Calculated properties

r2SCAN+rVV10 run on amorphous SiO₂ surface with a coverage of 4.1 OH/nm², etch step (*O)2Si(OH)2 + H2O(g) → (*O)Si(OH)3 + *OH (H2O breaking the Si-O back bond, with a neighbouring group of the surface as the proton's relay; once the site has reacted with 1 H2O), initial d(Si-O) = 1.61, 1.63, 1.63, 1.63 Å at the reacting Si, 1.63 Å bond broken, cell area 1.45 nm² (remark: this method missed its lab check on barriers; one patch of a glass that a learned potential made; one site of one small amorphous model; the surface is metastable, as it has a lower form) finished: activation energy from the adsorbed state = 1.87 eV, ETS (relative to separated reactants) = 1.10 eV, reverse barrier height = 1.44 eV
r2SCAN+rVV10 run on F-terminated Si(100)-(2×1), one F per dimer atom, etch step (*Ge)SiF3 + HF(g) → *GeH + SiF4(g) (HF breaking the last Si-Ge back bond; once the site has reacted with 2 F2; Ge in place of two of the site's Si neighbours), lateral cell area of 1.18 nm² (remark: this method missed its lab check on barriers; a barrierless path may exist; a higher saddle may lie on the way; a lower path may exist; other bonds change too; the saddle covers only a later part of the step) finished: activation energy from the initial state = 1.08 eV, ETS relative to the separated reactants = 0.25 eV
RPBE//r2SCAN+rVV10 run on β-Si₃N₄(0001) terminated with 6.0 NH₂ and 6.0 NH groups per nm², reaction N-SiH2Cl* + H → N-SiHCl* + H2 (hydrogen abstraction by a radical; following N-H* + SiH2Cl2 → N-SiH2Cl* + HCl; the grafted Si is bonded to one NH of the surface), 1.50 nm² slab cell (remark: not checked against measurements) finished: activation energy from the adsorbed state = -0.04 eV, TS energy vs. separated reactants = 0.08 eV, reverse barrier from the adsorbed products = 0.85 eV, energetic span of the reaction path, desorption included (largest rise from any state to a later one) = 0.12 eV
rev-vdW-DF2//r2SCAN+rVV10 run on bare HfO₂(1̄11) in the monoclinic phase, reaction MoF6 → MoF5* + F* (dissociative adsorption), 1.31 nm² slab cell (remark: r2SCAN+rVV10 missed its lab check on barriers; a higher saddle may lie on the way; a lower path may exist; the saddle covers only a later part of the step) finished: activation energy from the start of the reaction path = 0.79 eV, TS energy vs. separated reactants = -2.71 eV, ΔE‡_overall, largest rise from any state to a subsequent one = 0.79 eV
rev-vdW-DF2//r2SCAN+rVV10 run on bare C54-TiSi2(001), reaction Hf(NEtMe)4 → Hf(NEtMe)3* + NEtMe* (with further changes of bonds; Hf(NEtMe)4 = tetrakis(ethylmethylamido)hafnium), 1.57 nm² cell (remark: r2SCAN+rVV10 missed its lab check on barriers; includes a rearrangement of the surface; its electronic state is in doubt; other bonds change too; the saddle may be that of another motion; the slab has a lower form) finished: activation barrier from the adsorbed state = 0.46 eV
rev-vdW-DF2//r2SCAN+rVV10 run on Ge(001)-(2×1) with all other surface sites capped by H, reaction SiH2CH3* → SiH* + CH4(g) (elimination from an adsorbed fragment; the group's CH3 leaves with one of its own H atoms) at the two atoms of one dimer (Ge-SiH2CH3 and Ge-H), 2.56 nm² slab cell (remark: not checked against measurements) finished: activation energy from the start of the reaction path = 2.61 eV, reverse barrier from the adsorbed products = 1.20 eV, energetic span of the reaction path, desorption included (largest rise from any state to a later one) = 2.61 eV
rev-vdW-DF2//r2SCAN+rVV10 run on Si(001)-(2×1) with all other surface sites capped by H, reaction SiH2Cl2(g) → SiHCl2* + H* (dissociative adsorption; SiHCl2 goes to the Ge atom and H to the Si atom) at the two atoms of one dimer (bare Si and bare Ge), 2.36 nm² slab cell (remark: r2SCAN+rVV10 missed its lab check on barriers) finished: activation energy from the adsorbed state = 0.26 eV, TS energy vs. separated reactants = -0.10 eV, activation energy of the reverse reaction = 1.86 eV, ΔE‡_overall, largest rise from any state to a subsequent one = 0.26 eV
optB88-vdW//r2SCAN+rVV10 run on OH-terminated amorphous Al₂O₃ (7.2 OH nm⁻²), reaction O-H* + B2H6 → O-B2H5* + H2, lateral cell area: 1.11 nm² (remark: r2SCAN+rVV10 missed its lab check on barriers; a higher saddle may lie on the way; includes a surface proton's move; one patch of a glass that a learned potential made; other bonds change too; the slab has a lower form) finished: activation barrier from the adsorbed state = 0.75 eV